{"compound": "Mg-doped m-ZrO2 (space group P21/c), 3.12 cat.% Mg, with 1.56% compensating and 3.12% uncompensated vacancies on the O sites", "system": "cell and ions relaxed to zero stress, single Zr31MgO61 SQS cell", "method": "GGA-PBEsol", "remark": "not checked against measurements", "E − E_Pca2_1 [meV per formula unit]": -41.4}